{"compound": "iridium monosilicide", "space_group": "Pnma, No. 62", "system": "neutral Ir vacancy", "method": "optB86b-vdW on r2SCAN geometries", "remark": "not checked against measurements", "formation energy (against bulk Ir) [eV]": 1.65}
{"compound": "Si on 1L 1T-PtSe2 (one adsorbed atom)", "method": "HSE06//r2SCAN+rVV10", "remark": "the same calculation in r2SCAN+rVV10 missed its lab check on barriers; the adatom is metastable, as it's lower once it enters or rearranges the surface; it may sink or react before it hops", "hopping diffusion barrier in the easiest direction [eV]": 1.101}
{"compound": "F on O's site in amorphous InGaZnO4", "system": "at an O site originally bonded to Zn at 1.97 Å, In at 2.06 Å, In at 2.20 Å, In at 2.21 Å", "method": "HSE", "remark": "a learned potential made the glass; not checked against measurements; one site in one model", "Fermi level, counted upwards from the conduction band minimum, at which the ion takes two electrons and parts into a neutral O vacancy and a distant ion (charge +1) [eV]": 0.01}
{"compound": "bare CoSi2(111), ending in a Si-Co-Si trilayer", "system": "C atom (bonded to 3 H and N; one of 4 alike) of intact adsorbed Hf(NEtMe)4, coverage 0.91 per nm²", "method": "PBEsol ΔSCF on r2SCAN+rVV10 geometries", "remark": "not checked against measurements", "core-level C 1s binding-energy shift (relative to C bonded to 3 H and N in gaseous Hf(NEtMe)4, a mean over 4 such atoms, after adding the adsorbate-free surface's work function) [eV]": -0.19}
{"compound": "carbon", "space_group": "Fd-3m, No. 227", "system": "substitutional S dopant neighboring a substitutional S dopant, q = +1, point group C_2h", "method": "r²SCAN", "mean distance from S to 3 C neighbours (for the other of the defect's two S) [Å]": 1.704, "mean distance from S to 3 C neighbours (for one of the defect's two S) [Å]": 1.705, "net spin moment [μB]": 1}
{"compound": "La/F co-doped Hf0.5Zr0.5O2 (antipolar o-phase, Pbca, 3.12% La on cation sites, 1.56% F on anion sites)", "system": "fully relaxed, single Zr16Hf15LaO63F SQS", "method": "r2SCAN+rVV10", "effective coordination number of O": 3.4, "mean bond length of O [Å]": 2.144, "effective coordination number of F": 2.6, "mean bond length of F [Å]": 2.221}
{"compound": "bare Ru(0001)", "system": "one impact of a neutral 25 eV H atom, incident along the normal, on a line that passes 0.77 Å from Ru at the top and 1.30 Å from Ru 2.0 Å below the top, slab at 0 K, depths below the host's highest atom, negative above it", "method": "r2SCAN molecular dynamics", "remark": "one trajectory, not a mean; leaves out the loss to the electrons, which may be larger", "gain in potential energy (at 0.1 fs) [eV]": -0.47, "gain in potential energy (at 1 fs) [eV]": -1.68, "gain in potential energy (at 1.9 fs) [eV]": -2.58, "gain in potential energy (at 2.8 fs) [eV]": 1.72, "gain in potential energy (at 3.8 fs) [eV]": 5.67, "gain in potential energy (at 4.8 fs) [eV]": -1.15}
{"compound": "CF2(ads) → CF(ads) + F(ads) on the Ir(100) surface", "method": "harmonic transition-state theory on RPBE//rev-vdW-DF2", "log10 of the forward rate constant in s⁻¹ (200 °C)": 7.4, "log10 of the forward rate constant in s⁻¹ (300 °C)": 8.4, "log10 of the forward rate constant in s⁻¹ (400 °C)": 9.1, "log10 of the backward rate constant in s⁻¹ (300 °C, per site at unit coverages)": 3.2}
{"compound": "single Co adatom on Pd-substituted Ta(110) (Pd in 1/4 of the top layer)", "method": "transition-state theory on PBEsol with r2SCAN+rVV10's prefactor", "remark": "not checked against measurements; functionals disagree on its spin; the added element's arrangement is assumed", "rate per path of hopping in the easiest direction (25 °C) [s⁻¹]": 0.091, "rate per path of hopping in the easiest direction (100 °C) [s⁻¹]": 49, "rate per path of hopping in the easiest direction (250 °C) [s⁻¹]": 64000, "rate per path of hopping in the easiest direction (400 °C) [s⁻¹]": 3.4e+06}
{"compound": "amorphous Ga-Zn oxide (Ga:Zn = 2:1)", "system": "O atom (bonded to 2 Ga and 1 Zn; 2.18 Å from the defect) at interstitial H (charge +1; as a hydroxyl; nearest metals Zn at 2.3 Å, Ga at 2.4 Å, Zn at 2.8 Å, Ga at 3.0 Å and Ga at 3.1 Å)", "method": "LAK on r2SCAN geometries", "remark": "such values missed their lab check; a learned potential made the glass; the sign means little, as η is near 1", "quadrupole coupling C_Q of ¹⁷O [MHz]": -4.14}
{"compound": "adsorbed OH on clean TiC(100)", "system": "coverage 0.82 × 10¹⁴ cm⁻², molecular state", "method": "r2SCAN+rVV10", "remark": "at best metastable, as a reacted form is lower in r2SCAN+rVV10", "net Bader charge on the adsorbate [e]": -0.59, "work function change on adsorption [eV]": 0.22, "magnitude of the adsorbate's Hirshfeld spin moment [μB]": 0.00}
{"compound": "low quartz (silica)", "system": "Zr at the Si position neighboring Hf at the Si position, charge +1, spin 1/2, about C1 symmetry, nucleus: Zr with 6 O at 1.90 to 2.82 Å, part of the defect, 2.19 Å from the atom with the most spin", "method": "PBEsol on HSE06 geometries", "remark": "the isotropic part is numerically unsure by about 3 MHz; the isotropic part lacks core polarization", "isotropic ⁹¹Zr hyperfine coupling a [MHz]": 18.6}